Simulation summary

According to r2SCAN+rVV10, CsBaHgBr5 in C2/c, no. 15 has a Bader partial charge averaged over Cs sites of 0.86 e, a Bader partial charge averaged over Ba sites of 1.57 e, a Bader partial charge averaged over Hg sites of 0.72 e and a Bader partial charge averaged over Br sites of -0.63 e.

According to r²SCAN, scheelite-type PbWO4 has a Bader partial charge averaged over Pb sites of 1.57 e, a Bader partial charge averaged over W sites of 2.96 e and a Bader partial charge averaged over O sites of -1.13 e.

According to r²SCAN, Ca3V2Cu2P4 in P-3m1, no. 164 has a Bader partial charge averaged over Ca sites of 1.42 e, a Bader partial charge averaged over V sites of 1.03 e, a Bader partial charge averaged over Cu sites of -0.10 e and a Bader partial charge averaged over P sites of -1.53 e.

At the r²SCAN level, Ca2CuAuP2 in P-6m2, no. 187 shows a Bader partial charge averaged over Ca sites of 1.46 e, a Bader partial charge averaged over Cu sites of -0.07 e, a Bader partial charge averaged over Au sites of -0.69 e and a Bader partial charge averaged over P sites of -1.08 e.

According to r²SCAN, FeGaAl in I4mm, no. 107 has a Bader partial charge averaged over Fe sites of -1.13 e, a Bader partial charge averaged over Ga sites of -0.48 e and a Bader partial charge averaged over Al sites of 1.61 e.

According to r2SCAN+rVV10, SrCu2Bi2 in P2_1/m, no. 11 has a Bader partial charge averaged over Sr sites of 1.41 e, a Bader partial charge averaged over Cu sites of -0.20 e and a Bader partial charge averaged over Bi sites of -0.50 e.

According to r2SCAN+rVV10, La4IrPtI2 in P2/m, no. 10 has a Bader partial charge averaged over La sites of 1.45 e, a Bader partial charge averaged over Ir sites of -2.13 e, a Bader partial charge averaged over Pt sites of -2.02 e and a Bader partial charge averaged over I sites of -0.82 e.

At the r²SCAN level, LaMgPtZn2 in Imm2, no. 44 shows a Bader partial charge averaged over La sites of 1.54 e, a Bader partial charge averaged over Mg sites of 1.50 e, a Bader partial charge averaged over Pt sites of -1.85 e and a Bader partial charge averaged over Zn sites of -0.59 e.

According to r2SCAN+rVV10, C9H11Cu2N15 in P-1, no. 2 has a Bader partial charge averaged over Cu sites of 1.13 e, a Bader partial charge averaged over C sites of 0.62 e, a Bader partial charge averaged over N sites of -0.66 e and a Bader partial charge averaged over H sites of 0.19 e.

According to r2SCAN+rVV10, C13H11Br2NO3S2 in P-1, no. 2 has a Bader partial charge averaged over C sites of 0.21 e, a Bader partial charge averaged over H sites of 0.17 e, a Bader partial charge averaged over O sites of -1.23 e, a Bader partial charge averaged over N sites of -1.34 e, a Bader partial charge averaged over S sites of 0.25 e and a Bader partial charge averaged over Br sites of -0.06 e.

At the r2SCAN+rVV10 level, La3SeS2 in P-3m1 shows a Bader partial charge averaged over La sites of 1.56 e, a Bader partial charge averaged over Se sites of -1.50 e and a Bader partial charge averaged over S sites of -1.59 e.

At the r²SCAN level, Ni5AuZn6 in Cmmm shows a Bader partial charge averaged over Ni sites of -0.20 e, a Bader partial charge averaged over Au sites of -0.77 e and a Bader partial charge averaged over Zn sites of 0.29 e.

According to r²SCAN, ScCoH3 in Cmcm, no. 63 has a Bader partial charge averaged over Sc sites of 1.74 e, a Bader partial charge averaged over Co sites of -0.19 e and a Bader partial charge averaged over H sites of -0.52 e.

According to r²SCAN, Hf3Rh5 in Cmmm has a Bader partial charge averaged over Hf sites of 1.71 e and a Bader partial charge averaged over Rh sites of -1.03 e.

At the r²SCAN level, Ti6CO2 in Pnnm, no. 58 shows a Bader partial charge averaged over Ti sites of 0.85 e, a Bader partial charge averaged over C sites of -2.17 e and a Bader partial charge averaged over O sites of -1.48 e.

According to r²SCAN, Cs2RbBiF6 in Fm-3m, no. 225 has a Bader partial charge averaged over Cs sites of 0.93 e, a Bader partial charge averaged over Rb sites of 0.90 e, a Bader partial charge averaged over Bi sites of 2.20 e and a Bader partial charge averaged over F sites of -0.83 e.

At the r²SCAN level, Tl3Al7S12 in P2_1, no. 4 shows a Bader partial charge averaged over Tl sites of 0.66 e, a Bader partial charge averaged over Al sites of 2.35 e and a Bader partial charge averaged over S sites of -1.53 e.

According to r²SCAN, Y3MgCo in P-1, no. 2 has a Bader partial charge averaged over Y sites of 1.11 e, a Bader partial charge averaged over Mg sites of -1.13 e and a Bader partial charge averaged over Co sites of -2.19 e.

According to r²SCAN, MgO in P6_3mc, no. 186 has a Bader partial charge averaged over Mg sites of 1.73 e and a Bader partial charge averaged over O sites of -1.73 e.

At the r2SCAN+U level, AgCu2InF8 in I-4, no. 82 shows a Bader partial charge averaged over Ag sites of 0.84 e, a Bader partial charge averaged over Cu sites of 1.42 e, a Bader partial charge averaged over In sites of 2.25 e and a Bader partial charge averaged over F sites of -0.74 e.

According to r²SCAN, FrK(ClO4)2 in R-3m, no. 166 has a Bader partial charge averaged over Fr sites of 0.96 e, a Bader partial charge averaged over K sites of 0.91 e, a Bader partial charge averaged over Cl sites of 3.32 e and a Bader partial charge averaged over O sites of -1.06 e.

According to r²SCAN, Pd8B2Sb in C2/m has a Bader partial charge averaged over Pd sites of -0.11 e, a Bader partial charge averaged over B sites of 0.11 e and a Bader partial charge averaged over Sb sites of 0.62 e.

At the r²SCAN level, Zr5RuRh2 in Pbam, no. 55 shows a Bader partial charge averaged over Zr sites of 1.12 e, a Bader partial charge averaged over Ru sites of -1.81 e and a Bader partial charge averaged over Rh sites of -1.89 e.

According to r²SCAN, Rh2InSn in I4/mmm has a Bader partial charge averaged over Rh sites of -0.67 e, a Bader partial charge averaged over In sites of 0.71 e and a Bader partial charge averaged over Sn sites of 0.63 e.